First-principles data

Compound & Case & Theory & As–As distance for the bond formed in the reaction, in the product [Å] & Bond distance of the new H-As bond in the product state [Å] \\
\hline
adsorbate-free InAs(001)-β2(2×4) & reaction AsH2C(CH3)3(g) → AsHC(CH3)3* + H* (dissociative adsorption) at the two atoms of one dimer (bare As and bare As), top-dimer site, 2.96 nm² simulation cell & r2SCAN+rVV10 & 2.44 & 1.51 \\